{"formula": "bare Ru(0001)", "case": "surface Ru atom (bonded to 9 Ru, and to I and Hf of the adsorbate; 0.1 Å above the adsorbate-free surface's top heavy atom; one of 2 alike) beside intact adsorbed HfI4, coverage 0.99 per nm²", "xc": "r²SCAN+rVV10", "remark": "partly dissociated, with a bond stretched by over 18%", "shortest Ru-Ru bond distance [angstrom]": 2.61, "Ru-Ru bond length (max) [angstrom]": 2.80, "bond length between surface Ru and adsorbate I [angstrom]": 2.75, "bond length between surface Ru and adsorbate Hf [angstrom]": 2.76}